Computed values

Mo4 Pd4 V1 W7 (I4mm, No. 107) by PET-MAD-S 1.6 (machine-learned potential) => shear modulus (Hill average) 78.66 GPa, Young's modulus (Hill average) 211.2 GPa, highest zone-centre vibration of the computed cell 245.8 cm⁻¹, energy of mixing from V2MoPd and W2MoPd in the P4/nmm structure 3.684 meV/atom, Poisson's ratio (Hill average) 0.342, longitudinal speed of sound in a polycrystal 4.772 km/s
Hf1 In2 (I41/amd, No. 141) by SevenNet-l3i5 (machine-learned potential) => shear modulus (Hill average) 19.06 GPa, Young's modulus (Hill average) 53.21 GPa, elastic constant C11 101.3 GPa, elastic constant C12 79.16 GPa, elastic constant C13 77.64 GPa, elastic constant C33 96.47 GPa
Ag1 Al1 Zr2 (P4/mmm, No. 123), neutral Al self-interstitial, 32-atom cell, μi = μi(pure element) by r²SCAN+D3(BJ)-ATM => formation energy 1.70 eV
Rh5 Sn1 (Cmmm, No. 65), neutral Rh vacancy (site 3 of 3), 36-atom supercell by r²SCAN+D3(BJ)-ATM => density of states within about 0.4 eV of the Fermi level 1.127 states/eV per atom
As4 In6 N1 P1 (Pm, No. 6), neutral In vacancy (site 5 of 6), 24-atom cell, μi = μi(pure element) by PET-OMat-S (machine-learned potential) => formation energy 2.15 eV
chalcopyrite silver indium telluride, Cd on the In site, 1 of 8 replaced by rev-vdW-DF2 (remark: doubtful: it includes the strain energy of another functional's geometry) => substitution energy 0.26 eV
Bi1 Ga1 Ni5 (P4/mmm, No. 123), neutral antisite Ni on the Ga sublattice, 28-atom cell, μi = μi(pure element) by PET-OMat-S (machine-learned potential) => formation energy 1.36 eV
I1 O6 Pb1 Sc1 (P312, No. 149) by HSEsol => computed band gap 3.24 eV
MgScAu2Si2 (Amm2), Sn substituting for Si, 1 in 8 by HSE06 => substitution energy 0.55 eV
As1 Sb2 Y3 (Fmmm, No. 69) by CHGNet 0.3.0 (machine-learned potential) => shear modulus (Hill average) 9.80 GPa, Young's modulus (Hill average) 27.69 GPa, elastic constant C11 66.82 GPa, elastic constant C12 56.93 GPa, elastic constant C13 35.56 GPa, elastic constant C33 85.65 GPa
Mo2 Pt1 Ti3 (P4/mmm, No. 123) by EAM (force field) => bulk modulus 174 GPa
ZrTiNi4Te6 (Pm) by LDA (remark: doubtful: it includes the strain energy of another functional's geometry) => formation energy -0.42 eV per atom
Sb3TeSe (P2/m) by r2SCAN => density 6.216 g/cm³, mean distance to the nearest neighbour 2.908 Å, lattice constant a 7.263 Å, lattice constant b 4.161 Å, lattice constant c 10.55 Å, β of the conventional cell 106.6 °
CrOCl (chromium(III) oxychloride), two-dimensional crystal by PBEsol => ionization energy 5.53 eV
Ga2 S1 Te1 (P63mc, No. 186), two-dimensional crystal, number of layers: 4 by rVV10 => computed band gap 0.00 eV
Ba2 Ni1 O4 (Fmmm, No. 69) by r²SCAN-L => density of states within about 0.4 eV of the Fermi level 1.014 states/eV per atom